compound  symmetry  functional  reflectivity at 450 nm [%]  reflectivity at 550 nm [%]  reflectivity at 633 nm [%]  reflectivity at 650 nm [%]
HfCoZn  Cmcm  r²SCAN  52  56  54  53
RuLa2Se  P4mm  r2SCAN+rVV10  28  36  46  48
La2Ni2Sn  C2/c  r²SCAN  53  54  53  54
Li3Tl  Fm-3m  r²SCAN  35  77  88  88
MgGaSi  Pnma  r²SCAN  69  61  62  63
VRh6Ge  P4/mmm  r²SCAN  72  74  72  73
La3TeS2  P-3m1  r2SCAN+rVV10  17  15  45  51
Bi4Sc2Sr3  C2/m  r2SCAN+rVV10  35  38  35  35
Nb3HfC2As2  P3m1  r²SCAN  46  50  56  56
Au4Mg3Ge  R-3m  r²SCAN  80  78  76  76
Bi5HfLa3  P63/mcm  r2SCAN+rVV10  50  51  50  50
PtIrGe2  P21/m  r²SCAN  48  47  48  48